DFT results

## SrAs2O6 (P-31m)
r2SCAN meta-GGA results
bulk modulus: 126 GPa

## Sc8Ti9PtB36 (R-3m)
r2SCAN meta-GGA results
energy of formation: -0.9 eV/atom

## Ga2GeO5 (Pnnm)
HSE06 hybrid DFT results
calculated band gap: 4.5 eV

## Ba3OTe2 (Pnma)
r2SCAN+rVV10 results
bulk modulus: 32 GPa